Computed values

Calculations on KAlPo₂ (I4/mcm) with r2SCAN+rVV10 yield an electron occupation of the 3p subshell per potassium atom of 6.0, a band center ε_3p − E_VBM of occupied K states of -14.20 eV, an electron occupation of the 3p subshell per aluminum atom of 1.8, a band center ε_3p − E_VBM of occupied Al states of -4.03 eV, an electron occupation of the 6p subshell per polonium atom of 4.6 and a band center ε_6p − E_VBM of occupied Po states of -1.69 eV.

Calculations on C₁₄H₁₃AgClN₅O₄ (P2₁/m) with r2SCAN+rVV10 yield an electron occupation of the 2p subshell per nitrogen atom of 3.5, a band center ε_2p − E_VBM of occupied N states of -4.26 eV, an electron occupation of the 1s subshell per hydrogen atom of 0.7, a band center ε_1s − E_VBM of occupied H states of -6.13 eV, an electron occupation of the 3p subshell per chlorine atom of 1.4 and a band center ε_3p − E_VBM of occupied Cl states of -8.37 eV.

With r2SCAN+rVV10, we obtain for C5H4CaN2O5 (P21/c) an energy separation ΔE to the next valence band of 0.00 eV.

Calculations on IrGa₂Al₆ (P6̄2m) with DFT (r2SCAN) yield a calculated band gap including spin-orbit coupling of 0.00 eV.

With DFT (r2SCAN), we obtain for NaLa4AuO8 (Cmmm) an electron occupation of the 5d subshell per lanthanum atom of 1.2, a band center ε_5d − E_VBM of occupied La states of -2.08 eV, an electron occupation of the 4f subshell per lanthanum atom of 0.2, a band center ε_4f − E_VBM of occupied La states of -1.18 eV, an electron occupation of the 5d subshell per gold atom of 8.7 and a band center ε_5d − E_VBM of occupied Au states of -4.18 eV.

With DFT (r2SCAN), we obtain for HfNb2Zn6 (R-3m) an interband contribution to ε_2 at 0.5 eV of 44, an interband contribution to ε_2 at 0.75 eV of 35, an interband contribution to ε_2 at 1 eV of 27, an interband contribution to ε_2 at 1.25 eV of 22, an interband contribution to ε_2 at 1.5 eV of 24 and an interband contribution to ε_2 at 2 eV of 22.

Calculations on Sr₂CoTcO₆ (P1̄) with r2SCAN+U shifted to the HSE06 gap yield a calculated E_onset − E_g of 0.09 eV, a direct-transition absorption onset at α = 10 × 10⁴ cm⁻¹ of 1.50 eV, a direct optical absorption coefficient α at λ = 589 nm of 9.8 per μm and an ideal solar conversion efficiency of a 0.5 micron thick PV cell without phonon-assisted absorption of 28.8 %.

Calculations on Sr₂Au₆InAl (C2/m) with DFT (r2SCAN) yield an electric field gradient V_zz at Sr of 1.77 ×10²¹ V/m², an asymmetry parameter of the electric field gradient at Sr of 0.27, a Sr quadrupolar coupling constant C_Q (absolute value) of 13.1 MHz, a highest Sr NQR frequency of 2.16 MHz, an electric field gradient V_zz at In of 8.39 ×10²¹ V/m² and an asymmetry parameter of the electric field gradient at In of 0.72.

With r2SCAN+rVV10, we obtain for K₃NbTe₄ (I4̄3m) an asymmetry parameter of the electric field gradient at Te of 0.00.

With DFT (r2SCAN), we obtain for Tl8HfMo6O24 (C2/m) a d_NN(Mo–O) of 1.75 angstrom, a d_NN(Hf–O) of 2.07 angstrom and a d_NN(Tl–O) of 2.55 angstrom.

With DFT (r2SCAN), we obtain for Heusler Au₂HfIn an avg. Bader charge (Au) of -1.18 e, an avg. Bader charge (Hf) of 1.80 e and an avg. Bader charge (In) of 0.55 e.

Calculations on RuS₃Cl₈ (P1̄) with r2SCAN+rVV10 yield an effective electron mass at 15° to the [111] direction of 1.4 m0, an effective electron mass at 12° to the [11̄0] direction of 5.5 m0 and an effective electron mass at 14° to the [111̄] direction of 11 m0.

With DFT (r2SCAN), we obtain for YZrPd₂ (P4/mmm) an Y-4d N(E_F) per eV per Y atom of 1.13, a Zr-4d N(E_F) per eV per Zr atom of 1.31 and a Pd-4d N(E_F) per eV per Pd atom of 0.25.

Calculations on TiSe₂ (titanium(IV) selenide) (R3̄m) with r2SCAN+rVV10 yield an electric field gradient V_zz at Ti of -2.20 ×10²¹ V/m², an asymmetry parameter of the electric field gradient at Ti of 0.00, a Ti quadrupolar coupling constant C_Q (absolute value) of 13.1 MHz, a highest Ti NQR frequency of 2.81 MHz, an electric field gradient V_zz at Se of -4.12 ×10²¹ V/m² and an asymmetry parameter of the electric field gradient at Se of 0.00.

Calculations on Ti4WRu5 (P4/mmm) with DFT (r2SCAN) yield an average Bader volume per Ti atom of 9.0 Å3, an average Bader volume per W atom of 15.1 Å3 and an average Bader volume per Ru atom of 18.7 Å3.

Calculations on Cu₄ScTe₄ (I4̄2m) with DFT (r2SCAN) yield an interband contribution to ε_2 at 3 eV of 11 and an interband contribution to ε_2 at 5 eV of 8.7.

Calculations on In₃SnSe₆ (P2₁/m) with r2SCAN+rVV10 yield an unscreened plasma frequency of 1.67 eV, an rms Fermi velocity ⟨v_F²⟩^(1/2) of 4.77 ×10⁵ m/s, a resistivity–mean free path product (ρλ) of 88.4 ×10⁻¹⁶ Ω m², a lowest Drude plasma frequency of 0.89 eV, a maximum plasma energy ħω_p of 2.56 eV and a ρ_0λ along the best axis of 38.4 ×10⁻¹⁶ Ω m².

Calculations on Zr₈Ta (I4/mmm) with DFT (r2SCAN) yield a colour parameter L* of 79, an a* of 3, a CIELAB b* of 2 and a chroma C* of 3.

With r2SCAN+rVV10, we obtain for Ba₂BiSb (Amm2) a V/N of 40.6 Å3/atom.

With DFT (r2SCAN), we obtain for Li4NbO4 (I4/m) a density of electronic states at ε_F of 0.030 per eV per atom.

With hybrid DFT (HSE06), we obtain for Pb₄SnSe₅ (R3̄m) a calculated minimum direct band gap of 0.47 eV and a calculated band gap including spin-orbit coupling of 0.00 eV.

With DFT (r2SCAN), we obtain for MnFe₂SnC (C2/m) a magnetic moment per atom of 0.00 μB/atom.

Calculations on Ba₂AuGa₂ (C2/c) with DFT (r2SCAN) yield a second-order elastic constant C46 of -1.7 GPa.

With r2SCAN+U, we obtain for gamma-sodium ferrite a calculated direct band gap deformation potential ∂E_g,dir/∂ln V of 0.18 eV, a d(log moment)/d(log volume) of 0.06 and a bulk modulus of elasticity of 64.6 GPa.